* BiCa2Cl [R-3m]: r2SCAN electronic permittivity by r2SCAN 6.64